Calculations on the (103) surface plane of AgCuHgSiS₄ (space group I4̄, #82) with DFT-r2SCAN yield a surface energy γ of 0.42 J/m2.

With r2SCAN+rVV10, we obtain for the (101̄3) surface plane of TlHfSe₂ (space group P3̄m1, #164) a surface energy γ of 0.55 J/m2.

Calculations on the (11-1) surface of La5Au2 (space group C2/c) with DFT-r2SCAN yield a surface energy γ of 0.85 J/m2.

With r2SCAN+U, we obtain for the (110) surface plane of Ca₄Al₆O₁₃ (space group I4̄3m, #217) a surface energy γ of 1.34 J/m2.

Calculations on the (031) surface plane of Ba₃Bi₅ (space group Fdd2, #43) with r2SCAN+rVV10 yield a surface energy γ of 0.51 J/m2.

Calculations on the (102) surface plane of Be₂SnSiP₄ (space group I4̄, #82) with DFT-r2SCAN yield a surface energy γ of 1.11 J/m2.

With DFT-r2SCAN, we obtain for the (0001) surface of RbPd2Se3 (space group P-3m1) a surface energy γ of 0.13 J/m2.

Calculations on the (101) surface plane of Cu₂BeSiTe₄ (space group I4̄, #82) with DFT-r2SCAN yield a surface energy γ of 0.43 J/m2.